First-principles data

At the G₀W₀@r²SCAN level, hexagonal MgTaN$_{2}$ (P6$_{3}$/mmc) shows a G0W0 electron lifetime at 2 eV of 0.9 fs, an electron inelastic mean free path λ at 2 eV in the G0W0 approximation of 0.5 nm, an electron inelastic mean free path λ at 5 eV in the G0W0 approximation of 0.6 nm, a G0W0 hole lifetime at 2 eV of 5.8 fs and a hole IMFP at 2 eV (G0W0) of 1.5 nm. At the Meep, on r²SCAN level, orthorhombic TiW$_{2}$Re (Pmma) shows an extinction ratio of the wire grid at 365 nm of 46.0 dB and a wire grid polarizer transmission (365 nm) of 61 %. At the HSE level, monoclinic Ag$_{2}$BeSiO$_{4}$ (Pc) shows a computed minimum direct band gap of 2.82 eV. At the PBE0 level, AcB<sub>6</sub>O<sub>18</sub>Ra<sub>6</sub>Tm (R-3) (remark: 4f levels left out) shows a computed minimum direct band gap of 6.35 eV and a computed band gap with SOC of 6.25 eV.